Simulation summary

Formula  Case  Theory  Remark  ¹¹⁵In NMR quadrupolar coupling parameter C_Q [MHz]
amorphous In-Ga-Zn-O (In:Ga:Zn = 10:1:1)  In atom (bonded to 6 O at 2.08 to 2.60 Å), defect-free, melt-quenched sample 6  r2SCAN with semicore states  such values missed their lab check, which had only other elements; a learned potential made the glass; the sign means little, as η is near 1  -216
amorphous In-Ga-Zn-O (In:Ga:Zn = 2:1:3)  In atom (bonded to 6 O; 3.59 Å from the defect) at an O vacancy holding one H (charge +1; as H on metal; the missing O was bonded to 2 In and 2 Zn; nearest metals Zn at 1.8 Å, In at 2.0 Å, In at 2.5 Å, Zn at 2.7 Å and In at 3.5 Å)  LAK on r2SCAN geometries  such values missed their lab check, which had only other elements; a learned potential made the glass  -160